First-principles data

At the HSEsol level, monoclinic NiOF3 (C2/m) (remark: doubtful: the run may have ended in a false, metastable or unconverged electronic or spin state) shows a net magnetic moment μ of 0.40 μ_B/atom. At the optB86b-vdW level, orthorhombic FePdOTe (Pmmn) (collinear uudd ordering) shows a net magnetic moment μ of 0.00 μ_B/atom. According to WC, rhombohedral FeLa2LiO6 (R-3) (remark: not the ground state) has a net magnetic moment μ of 0.30 μ_B/atom. According to optPBE-vdW, tetragonal CrLuO4 (I41/amd) (ferromagnetic) has a net magnetic moment μ of 0.17 μ_B/atom. At the r²SCAN level, tetragonal rubidium cobalt trifluoride (P4/mmm) (in the unit cell of KCoF3) shows a net magnetic moment μ of 0.00 μ_B/atom. At the r²SCAN level, cubic GaNiCr4S8 (F-43m) (remark: doubtful: the run may have ended in a false, metastable or unconverged electronic or spin state) shows a net magnetic moment μ of 0.93 μ_B/atom. According to rev-vdW-DF2, monoclinic NbMo2Te6 (C2/m) (in the unit cell of Mo2VTe6) has a net magnetic moment μ of 0.02 μ_B/atom. At the GGA-PBEsol level, γ-manganous sulfide (1.5 GPa) (remark: not the ground state) shows a net magnetic moment μ of 2.41 μ_B/atom. At the r²SCAN level, monoclinic Pt3Co7Fe2 (Cm) ((001) biaxial strain, ε∥ = -3%, ε⊥ = 0) shows a net magnetic moment μ of 1.60 μ_B/atom. According to r²SCAN, rhombohedral AuNi2Fe (R-3m) has a net magnetic moment μ of 1.15 μ_B/atom. At the DFT-LDA level, MnFePtCo (Imm2) (-1.2% uniaxial strain along [100]) shows a net magnetic moment μ of 0.00 μ_B/atom. At the vdW-DF2 level, orthorhombic Al5Co6Ta (Cmmm) shows a net magnetic moment μ of 0.19 μ_B/atom. According to EV93, tetragonal Al2Rh3Fe (P4/mmm) has a net magnetic moment μ of 0.70 μ_B/atom. According to GGA-PBEsol, hexagonal Al3MnNi2Y3 (P-62m) has a net magnetic moment μ of 0.33 μ_B/atom. At the GGA-PBEsol level, tetragonal RuMn3Y2Si4 (P-4m2) shows a net magnetic moment μ of 0.58 μ_B/atom. According to r²SCAN, rhombohedral ordered CrCo2Sn0.75Si0.25 (R-3m) has a net magnetic moment μ of 1.01 μ_B/atom.